Calculated properties

amorphous InGaZnO_x (In/Ga/Zn molar ratio 1/3/6), Zn atom (with a share of the trapped electrons; neighbours O at 2.00, 2.07 and 2.21 Å; nearest metal Zn at 2.58 Å; 1.59 Å from the defect) at an O vacancy (charge 0; the missing O was bonded to 1 Ga and 3 Zn; nearest metals Zn at 1.4 Å, Zn at 1.6 Å, Zn at 2.0 Å, Ga at 2.5 Å and Zn at 2.9 Å) by HSE06 on r2SCAN geometries (remark: such values missed their lab check; a learned potential made the glass) -> ⁶⁷Zn quadrupolar coupling constant C_Q 22.3 MHz, electric-field-gradient (EFG) asymmetry η 0.50
amorphous InGaZnO_x (In/Ga/Zn molar ratio 5/1/6), Zn atom (bonded to 3 O; to 4 O without the defect; 2.97 Å from the defect) at an O vacancy (charge +2; the missing O was bonded to 1 In, 1 Ga and 2 Zn; nearest metals In at 2.2 Å, Zn at 2.6 Å, Zn at 2.8 Å, Ga at 2.9 Å and Zn at 3.0 Å) by r2SCAN (remark: such values missed their lab check; a learned potential made the glass; the structure isn't a minimum in HSE06) -> ⁶⁷Zn quadrupolar coupling constant C_Q 55.8 MHz, electric-field-gradient (EFG) asymmetry η 0.27
a-InGaZnO4 at a low density of 5.53 g/cm³, Zn atom (bonded to 4 O; 3.82 Å from the defect) at an O vacancy (charge +2; the missing O was bonded to 2 In and 1 Ga; nearest metals In at 2.2 Å, Ga at 2.3 Å, In at 2.4 Å, In at 3.3 Å and Ga at 3.6 Å) by LAK on r2SCAN geometries (remark: such values missed their lab check; a learned potential made the glass) -> ⁶⁷Zn quadrupolar coupling constant C_Q 20.9 MHz
amorphous InGaZnO_x (In/Ga/Zn molar ratio 1/3/2), Zn atom (neighbours O at 1.94, 2.04 and 2.07 Å; H at 1.66 Å; nearest metal Ga at 2.83 Å; 1.66 Å from the defect) at an O vacancy holding one H (charge +1; as H on metal; the missing O was bonded to 1 In, 1 Ga and 1 Zn; nearest metals Zn at 1.8 Å, In at 2.2 Å, Ga at 2.7 Å, Zn at 3.3 Å and Zn at 3.7 Å) by r2SCAN (remark: such values missed their lab check; a learned potential made the glass) -> ⁶⁷Zn quadrupolar coupling constant C_Q 20.4 MHz, electric-field-gradient (EFG) asymmetry η 0.30